| Crystal | System | Theory | Remark | Forward barrier from the adsorbed state [eV] | ΔE<sub>TS</sub> (vs. separated reactants) [eV] | Reverse barrier height measured from the adsorbed product state [eV] |
|---|---|---|---|---|---|---|
| β-Si<sub>3</sub>N<sub>4</sub>(0001) (NH<sub>2</sub>: 6.0/nm², NH: 6.0/nm²) | reaction N-Ta(NtBu)(NEt2)2* + NH3 + NH3 → N-Ta(NtBu)(NH2)(NEt2)* + HNEt2 + NH3 (co-reactant's ligand exchange; following N-H* + Ta(NtBu)(NEt2)3 → N-Ta(NtBu)(NEt2)2* + HNEt2; the grafted Ta is bonded to one NH of the surface), cell area 1.50 nm² | HSE06-D3(BJ)//r2SCAN+rVV10 | r2SCAN+rVV10 missed its lab check on barriers | 1.29 | 0.47 | 0.63 |